HSE06 ΔSCF on r2SCAN+rVV10 geometries gives a surface Hf atom (bonded to 6 O; 1.1 Å below the surface's top heavy atom; one of 4 alike) of clean m-HfO₂(001) (remark: its lab check passed, but had no case like this; the surface is metastable, as it has a lower form; less sure for a transition metal in a compound) a XPS chemical shift of Hf 4f7/2 from the substrate component of -0.14 eV.